When orthorhombic RuSi in Immm, no. 71 is calculated with r2SCAN, the atomic volume is 13.3 A^3/atom.

When tetragonal Na<sub>2</sub>BrCl in P4/nmm, no. 129 (superlattice period 4 + 4) is calculated with PBEsol, the atomic volume is 24.0 A^3/atom.